Computed values

Li2 O4 Rh1 Y1 (space group P2/m, No. 10) | PBEsol | ΔHf: -2.12 eV per atom
In3 S2 Te1 (space group C2/m, No. 12) | LDA (remark: doubtful: it includes the strain energy of another functional's geometry) | ΔHf: -0.47 eV per atom
Co4 Ge4 Nb1 Ta3 (space group P-43m, No. 215) | r2SCAN | ΔHf: -0.49 eV per atom
Hf1 S2 Se4 Ti1 Zr1 (space group Cm, No. 8) | optPBE-vdW | ΔHf: -1.42 eV per atom
YPd2Zn (space group Fm-3m) | r2SCAN | ΔHf: -0.74 eV per atom
cerium oxyselenide (space group P-3m1, No. 164) | r2SCAN (remark: doubtful: the cell isn't fully relaxed) | ΔHf: -3.36 eV per atom
O5 Pb1 Ti2 (space group C2, No. 5) | PBEsol | ΔHf: -2.66 eV per atom
B2 Ca1 Ir2 (space group Fddd, No. 70) | MACE-MPA-0 (machine-learned potential) | ΔHf: -0.67 eV per atom
Al1 As2 Bi1 In2 (space group Imm2, No. 44) | PET-OMat-S (machine-learned potential) | ΔHf: -0.14 eV per atom
AsP3O4F4 (space group P1) | rVV10 | ΔHf: -1.90 eV per atom
ZrMoZn4 (space group F-43m) | PBEsol | ΔHf: -0.21 eV per atom
cesium tantalate (space group Cmmm, No. 65) | SevenNet-0+D3(BJ) (machine-learned potential) | ΔHf: -2.57 eV per atom
Cu1 Ta5 (space group Cmmm, No. 65) | MACE-MPA-0 (machine-learned potential) | ΔHf: 0.12 eV per atom
Br2 Ca1 Hg1 (space group R-3m, No. 166) | PET-MAD-S 1.6 (machine-learned potential) | ΔHf: -1.75 eV per atom
Ag4 As1 Cu1 Ga1 (space group P4/mmm, No. 123) | r2SCAN+SOC | ΔHf: 0.12 eV per atom
CsYTe2 (space group P-3m1) | SCAN+rVV10 | ΔHf: -1.58 eV per atom
Bi1 Ca1 Na1 (space group F-43m, No. 216) | PBEsol | ΔHf: -0.66 eV per atom
Br1 Ca2 Cl5 Li2 (space group P1, No. 1) | SevenNet-0 (machine-learned potential) | ΔHf: -2.18 eV per atom
Mo1 Si1 Ta2 (space group P4_2/mmc, No. 131) | PBEsol | ΔHf: -0.37 eV per atom
Pt1 Zn1 Zr1 (space group P-62m, No. 189) | SevenNet-0 (machine-learned potential) | ΔHf: -0.82 eV per atom
Ba1 F1 Ge1 Sc1 (space group P4/nmm, No. 129) | r2SCAN | ΔHf: -2.06 eV per atom
Mo3 S7 Sn1 Te1 (space group P3m1, No. 156) | rVV10 | ΔHf: -0.60 eV per atom
Au1 Cl2 I1 K4 (space group P2/m, No. 10) | r2SCAN | ΔHf: -1.62 eV per atom
As1 Au1 Ca1 (space group P6_3mc, No. 186) | mBEEF (remark: doubtful) | ΔHf: -1.05 eV per atom
Ir1 Mg1 Ru1 Ti1 (space group F-43m, No. 216) | OFR2 | ΔHf: -0.57 eV per atom
K2MoF5 (space group P4/mmm) | LDA (remark: not the ground state) | ΔHf: -2.77 eV per atom
Eu2Rh4AsP3 (space group Amm2) | HSE06 (remark: doubtful: the cell isn't fully relaxed) | ΔHf: -1.07 eV per atom
MoCo (space group Pmma) | r2SCAN | ΔHf: 0.17 eV per atom
Cu1 Ni2 Ti1 (space group I-4m2, No. 119) | SevenNet-l3i5 (machine-learned potential) | ΔHf: -0.35 eV per atom
Ca2 Co3 Pt1 (space group R-3m, No. 166) | HSE06 | ΔHf: -0.32 eV per atom
AlGaN2 (space group Cmmm) | HSE06 | ΔHf: -0.99 eV per atom
AlGaB2Sb3As (space group Pm) | HSE06 | ΔHf: 0.12 eV per atom